Simulation summary

When a substitutional zirconium impurity at the titanium site (Zr_Ti) in titanium diboride (TiB2) (space group P6/mmm, no. 191) is calculated with r2SCAN, the Zr Bader charge is 1.65 e, the μ(Zr) is 0 Bohr magnetons, the defect relaxation volume is 5.7 Å^3, the shortest Zr-B interatomic distance is 2.42 angstrom and the shortest Zr-Ti interatomic distance is 3.03 angstrom. When an aluminum–zirconium defect pair (Al_Hf–Zr_Hf) in m-hafnium dioxide (charge -1, atom: Zr with 7 O at 2.04 to 2.33 Å, part of the defect) is calculated with r2SCAN, the ground-state partial charge on zirconium from Bader analysis is 2.66 e. When a surface Zr atom (bonded to 6 O, and to N of the adsorbate; 1.3 Å below the adsorbate-free surface's top heavy atom) beside the adsorbed product of the step O-H* + O-Zr(C5H5)(NMe2)2* → (O)2Zr(C5H5)(NMe2)* + HNMe2 (earlier: ZrCp(NMe2)3 binds at O-H and loses NMe2 as HNMe2) on hydroxylated monoclinic ZrO2(-111) surface (4.5 bridging OH/nm²) (adsorption density 0.75 nm⁻²) is calculated with r2SCAN on r2SCAN+rVV10 geometries (remark: the product may have lower forms), the initial-state Bader charge of Zr (no core hole) is 2.63 e and the net Bader charge of the core-ionized zirconium atom, core-hole charge included is 2.65 e. We ran r2SCAN on zirconium diffusing by the vacancy mechanism in molybdenum hemicarbide (Mo2C) (space group Pbcn, no. 60) (Mo-site substitution plus Mo vacancy, a < c < b cell convention) and found that its Bader charge of Zr in the lowest-energy configuration is 1.64 e, its Zr magnetic moment in the lowest-energy configuration is 0 Bohr magnetons, its defect-induced volume change upon relaxation, lowest-energy state is 1.1 Å^3 and its closest Zr-C contact in the lowest-energy structure is 2.19 angstrom. When a nitrogen–nitrogen defect pair (N_O–N_O) in zircon-type ZrSiO4 (charge 0, atom: Zr with 2 N at 2.07 to 2.24 Å and 6 O at 2.10 to 2.41 Å, 2.1 Å from the defect) is calculated with r2SCAN, the ground-state partial charge on zirconium from Bader analysis is 2.61 e and the Δq_Bader(Zr) relative to the pristine bulk is -0.14 e. We ran r2SCAN on r2SCAN+rVV10 geometries on a Zr atom (in C2H6NZr; bonded to N, and to 4 O of the surface) of the adsorbed product of the step O-H* + (O)2Zr(NMe2)2* → (O)3Zr(NMe2)* + HNMe2 (earlier: Zr(NMe2)4 binds at O-H and loses NMe2 as HNMe2, then the grafted group loses NMe2 as HNMe2 to another O-H) on amorphous SiO2 surface with OH at an areal density of 4.1 nm⁻² (adsorption density 0.69 nm⁻²) (remark: one small patch, and a learned potential made the glass; the surface is metastable, as it has a lower form; the product may have lower forms) and found that its initial-state Bader charge of Zr (no core hole) is 2.56 e, its net Bader charge of the core-ionized zirconium atom, core-hole charge included is 2.57 e and its gain in QTAIM electron population of the adsorbate due to the core hole (exaggerates the charge transfer) is 0.57. We ran r2SCAN on a Zr atom (bonded to 7 O at 2.05 to 2.49 Å; 2.3 Å from the defect's centre; 3.0 Å into the orthorhombic Hf0.5Zr0.5O2 from the electrode's outer plane that the polarization points towards) at an O vacancy (2.1 Å into the orthorhombic Hf0.5Zr0.5O2 from the electrode's outer plane that the polarization points towards) in a stack of orthorhombic Hf0.5Zr0.5O2 MIM structure (W(001) electrodes, O excess of 6.0 atoms/nm²) (remark: one small model of the interface; the stack has a lower, rebuilt form) and found that its ground-state atoms-in-molecules (AIM) charge on Zr is 2.59 e and its increase in electron population on the core-hole atom from states within about 1 eV of the Fermi energy is 0.82. When a Zr atom (bonded to 4 Cl, and to 2 F of the surface) of intact adsorbed ZrCl4 on Si(100)-(2×1) with two F atoms per dimer, one at each end (adsorption density 0.85 nm⁻²) is calculated with r2SCAN on r2SCAN+rVV10 geometries (remark: at best metastable, as a reacted form is lower), the initial-state Bader charge of Zr (no core hole) is 2.36 e. We ran r2SCAN on substitutional Zr on the W site in amorphous Ru46W28N26 (mean of the per-site values) (remark: a learned potential made the glass) and found that its q_Bader(Zr) is 1.89 e, its QTAIM atomic volume of Zr is 11.7 Å^3, its Zr magmom is 0 Bohr magnetons and its d_min(Zr–X), X = any neighbouring atom is 2.12 angstrom. We ran r2SCAN on zirconium diffusing by the vacancy mechanism in tantalum heminitride (Ta2N) (space group P-31m, no. 162) (occupying the Ta lattice site, associated with a missing Ta atom) and found that its Bader charge of Zr in the lowest-energy configuration is 1.44 e, its Zr magnetic moment in the lowest-energy configuration is 0 Bohr magnetons, its defect-induced volume change upon relaxation, lowest-energy state is -0.8 Å^3 and its closest Zr-N contact in the lowest-energy structure is 2.21 angstrom. We ran r2SCAN on r2SCAN+rVV10 geometries on a Zr atom (in Cl3Zr; bonded to 3 Cl, and to 2 O of the surface) of the adsorbed product of the step O-H* + ZrCl4 → O-ZrCl3* + HCl on anatase TiO2(001) hydroxylated to 4.7 terminal OH groups/nm² (adsorption density 0.78 nm⁻²) (remark: the real surface's full reconstruction is left out; the product may have lower forms) and found that its initial-state Bader charge of Zr (no core hole) is 2.48 e, its net Bader charge of the core-ionized zirconium atom, core-hole charge included is 2.45 e and its gain in QTAIM electron population of the adsorbate due to the core hole (exaggerates the charge transfer) is 0.38. When a Zr atom (in C9H24N3Zr; bonded to 3 N, and to 2 O of the surface) of the adsorbed product of the step O-H* + Zr(NEtMe)4 → O-Zr(NEtMe)3* + HNEtMe on hydroxylated h-La2O3(0001) with 10.0 OH nm⁻² (adsorption density 0.83 nm⁻²) is calculated with r2SCAN on r2SCAN+rVV10 geometries (remark: one of several forms of this termination; the surface is metastable, as it has a lower form; the product may have lower forms; a little less sure, as it converged slowly), the net Bader charge of the core-ionized zirconium atom, core-hole charge included is 2.43 e and the gain in QTAIM electron population of the adsorbate due to the core hole (exaggerates the charge transfer) is 0.36.